Calculated properties

Q: What does RPBE//r2SCAN+rVV10 give for the etch step *Ga + *OH + HCl(g) → *Ga-Cl + H2O(g) (HCl turning OH into H2O) on GaAs(110), with one OH on each top Ga and one H on each top As (1.35 nm² cell) (remark: not checked against measurements; a higher saddle may lie on the way; the saddle covers only a later part of the step; the saddle covers only part of the step; the surface is metastable, as it has a lower form)?
A: The reverse activation barrier relative to the adsorbed products is 0.78 eV.

Q: What does rev-vdW-DF2//r2SCAN+rVV10 give for the reaction CoCp2 → Co(C5H5)* + C5H5* (dissociative adsorption) on Ir(111) clean surface (periodic surface cell, 1.02 nm²) (remark: r2SCAN+rVV10 missed its lab check on barriers; a higher saddle may lie on the way; its electronic state is in doubt; the saddle covers only a later part of the step; the saddle covers only part of the step; the saddle may be that of another motion)?
A: The activation energy of the reverse reaction is 2.76 eV.

Q: What does r2SCAN+rVV10 give for the etch step (*Si)SiF3 + H2O(g) → *SiH + SiF3(OH)(g) (H2O breaking the last Si-Si back bond; once the site has reacted with 2 F2) on F-Si(110) surface with each top Si atom singly terminated (supercell cross-section 1.25 nm²) (remark: this method missed its lab check on barriers; may include the relief of strain in an etched pit)?
A: The E_a,rev (from adsorbed products) is 3.18 eV.

Q: What does RPBE//r2SCAN+rVV10 give for the reaction NH3(g) + H* → NH2* + H2(g) (exchange with a surface group; the molecule's H atom bonds to the surface group's H atom, and the rest of the molecule stays on the surface) at a surface In atom on H-covered InN(0001) (H on three top atoms in four, 1.30 nm² cell) (remark: not checked against measurements; a higher saddle may lie on the way; the barrier may be largely the molecule's release from another site; the saddle covers only a later part of the step; the saddle covers only part of the step; the saddle may be that of another motion)?
A: The E_a,rev (from adsorbed products) is 0.33 eV.

Q: What does r2SCAN+rVV10 give for a Ge3≡Ge• dangling bond near the GeO₂/Ge(001) interface (1.5 Å into the Ge from interface 2, total charge 0, reaction: Ge• + NH3 → Ge-NH2 + H) (remark: one path at one site in one model; the bonds that change differ from those named; the released atom ends up bonded, not free; an end point may not be fully relaxed; may include a change elsewhere in the stack; not checked against measurements)?
A: The reverse reaction barrier is 1.04 eV.

Q: What does rev-vdW-DF2//r2SCAN+rVV10 give for the reaction WF6 → WF5* + F* (dissociative adsorption) on Re(0001) clean surface (periodic surface cell, 1.05 nm²) (remark: r2SCAN+rVV10 missed its lab check on barriers; a barrierless path may exist; a higher saddle may lie on the way; the saddle covers only a later part of the step; the saddle covers only part of the step)?
A: The activation energy of the reverse reaction is 0.43 eV.

Q: What does rev-vdW-DF2//r2SCAN+rVV10 give for the reaction Cu(acac)2 → Cu(acac)* + acac* (dissociative adsorption) on bare Mo(110) (1.12 nm² cell) (remark: r2SCAN+rVV10 missed its lab check on barriers; a higher saddle may lie on the way; a lower path may exist; crowded by its periodic images; the saddle covers only a later part of the step; the saddle covers only part of the step; the saddle may be that of another motion)?
A: The activation energy of the reverse reaction is 0.61 eV.

Q: What does rev-vdW-DF2//r2SCAN+rVV10 give for the etch step SF6(g) → 4 F (each on 1 Si) + SF2 (on 1 C) (SF6 breaking its S-F bond) on bare 4H-SiC(11-20) (1.07 nm² cell) (remark: not checked against measurements; a spin crossing wasn't calculated; its electronic state is in doubt)?
A: The activation energy of the reverse reaction is 9.60 eV.

Q: What does HSE06-D3(BJ)//r2SCAN+rVV10 with a CCSD(T) cluster correction give for the reaction N-H* + VCl4 → N-VCl3* + HCl (first ligand exchange) on β-Si3N4(0001) with 6.0 NH2 and 6.0 NH per nm² (1.50 nm² cell) (remark: r2SCAN+rVV10 missed its lab check on barriers; a lower path may exist; other bonds change too)?
A: The E_a,rev (from adsorbed products) is 1.23 eV.

Task: estimate the ωB97M-V//r2SCAN+rVV10 result for the reaction O-Zr(C5H5)(NMe2)2* + NH3 → O-Zr(C5H5)(NH2)(NMe2)* + HNMe2 (co-reactant's ligand exchange; following O-H* + ZrCp(NMe2)3 → O-Zr(C5H5)(NMe2)2* + HNMe2; the grafted Zr is bonded to one O of the surface) on hydroxylated α-cristobalite SiO₂(101) with 4.9 single silanols per nm² (periodic surface cell, 1.63 nm²) (remark: r2SCAN+rVV10 missed its lab check on barriers; a barrierless path may exist; a higher saddle may lie on the way; a lower path may exist; other bonds change too).
Answer: activation energy of the reverse step, largest rise from a minimum to a saddle 0.41 eV

Task: estimate the HISS result for a Si dangling bond (backed by three Si, a centre of the Pb family) near the interface of SiO2 on Si(001) (0.9 Å into the Si from interface 1, total charge 0, reaction: Si-F + H2O → Si-OH + HF) (remark: one path at one site in one model; the products have a lower arrangement; not checked against measurements).
Answer: reverse reaction barrier 0.92 eV

Task: estimate the HSE06-D3(BJ)//r2SCAN+rVV10 result for the etch step *AlF + HF(g) → *AlF-F + H (on 1 N) (HF splitting its H-F bond) on AlN(0001), with three F for every four top Al atoms (at a site with one Al that starts bonded to F at 1.67, N at 1.91, N at 1.93 and N at 1.93 Å, 1.00 nm² cell) (remark: not checked against measurements; a higher saddle may lie on the way; the polar slab has an unscreened field; the saddle covers only a later part of the step; the saddle covers only part of the step).
Answer: reverse barrier height 0.81 eV

Task: estimate the r2SCAN+rVV10 result for the reaction SiH3(NiPr2) → SiH3* + NiPr2* (dissociative adsorption) on bare Ta(110) (1.23 nm² cell) (remark: this method missed its lab check on barriers; a barrierless path may exist; a lower path may exist; other bonds change too).
Answer: activation energy of the reverse reaction 1.69 eV

Task: estimate the DFT-r2SCAN result for an O vacancy near the o-Hf₀.₅Zr₀.₅O₂(100)/a-SiO₂ interface (5.9 Å into the orthorhombic Hf0.5Zr0.5O2 from interface 1, total charge +2, reaction: H in the O vacancy + H on a nearby anion → the vacancy + H2) (remark: one path at one site in one model; not checked against measurements).
Answer: reverse reaction barrier 0.12 eV

Task: estimate the rev-vdW-DF2//r2SCAN+rVV10 result for the etch step *AlF2 + HF(g) → *AlF2-F + H (on 1 O), where F is shared with Al (HF splitting its H-F bond; once the site has reacted with 2 HF) on pristine α-Al₂O₃(11̄02) (supercell cross-section 1.22 nm²) (remark: not checked against measurements; a barrierless path may exist; a higher saddle may lie on the way; the saddle covers only a later part of the step; the saddle covers only part of the step).
Answer: reverse barrier height 0.08 eV

Task: estimate the r2SCAN+rVV10 result for the reaction BH3(g) → BH2* + H* (dissociative adsorption) at two neighbouring rebonded atoms at a step's foot (bare Ge and bare Ge) on otherwise H-passivated Si(001)-2×1 surface with rebonded SB steps (periodic surface cell, 4.73 nm²) (remark: this method missed its lab check on barriers; a higher saddle may lie on the way; the saddle covers only a later part of the step; the saddle covers only part of the step).
Answer: activation energy of the reverse reaction 0.51 eV

Task: estimate the rev-vdW-DF2//r2SCAN+rVV10 result for the reaction Hf(NEtMe)4 → Hf(NEtMe)3* + NEtMe* (dissociative adsorption) on clean w-ZnO(101̄0) (periodic surface cell, 1.34 nm²) (remark: r2SCAN+rVV10 missed its lab check on barriers; a higher saddle may lie on the way; a lower path may exist; crowded by its periodic images; other bonds change too; the saddle covers only a later part of the step; the saddle covers only part of the step).
Answer: reverse activation energy from an intermediate 0.49 eV

Task: estimate the DFT-HSE06 result for a Ge dangling bond (backed by two Si and one Ge) near the interface of SiO2 on relaxed Si0.25Ge0.75(001) (0.9 Å into the Si0.25Ge0.75 from interface 1, total charge 0, reaction: Ge• + H2O → Ge-OH + H) (remark: one path at one site in one model; the released atom ends up bonded, not free; the products have a lower arrangement; not checked against measurements).
Answer: reverse reaction barrier 0.45 eV and ΔE_rxn 0.65 eV

Q: What does HISS give for a Ge dangling bond with mixed back-bonding (two Si, one Ge) near SiO₂-covered relaxed Si₀.₇₅Ge₀.₂₅(001) (0.9 Å into the Si0.75Ge0.25 from interface 1, total charge 0, reaction: Ge• + HF → Ge-F + H) (remark: one path at one site in one model; the released atom ends up bonded, not free; the products have a lower arrangement; not checked against measurements)?
A: The reverse reaction barrier is 0.98 eV and the ΔE_rxn is 0.58 eV.

Task: estimate the LC-ωPBE result for trivalent Si center back-bonded to two Si atoms and one O atom near the Si(001)/HfO₂ interface (0.4 Å into the Si from interface 1, the upper (001) face of Si against HfO2, total charge 0, reaction: Si• + H2S → Si-SH + H) (remark: one path at one site in one model; the bonds that change differ from those named; the released atom ends up bonded, not free; not checked against measurements).
Answer: reverse reaction barrier 0.69 eV

Task: estimate the HISS result for an intact Hf–O bond close to the interface between amorphous HfO₂ and the amorphous SiO₂ beneath it (model 2) (0.9 Å into the amorphous HfO2 from interface 1, total charge 0, reaction: among the atoms of Hf-O + H2, a step that breaks Hf-O and H-H and forms Hf-O, Hf-H, Hf-O and O-H) (remark: one path at one site in one model; a more direct path may be much lower; may include a change elsewhere in the stack; the end differs between HSE06 and r2SCAN; not checked against measurements).
Answer: reverse reaction barrier 0.55 eV

Q: What does HSE06-D3(BJ)//r2SCAN+rVV10 give for the etch step *SH + *SH → *S + H2S(g) (H2S forming from SH and a neighbouring SH; once the site has reacted with 2 HF) on bare cubic zinc-blende ZnS(110) (1.22 nm^2 surface supercell) (remark: not checked against measurements; a higher saddle may lie on the way; a lower path may exist; the initial surface may have a lower form; the saddle covers only a later part of the step; the saddle covers only part of the step; the saddle may be that of another motion)?
A: The reverse activation barrier relative to the adsorbed products is 1.91 eV.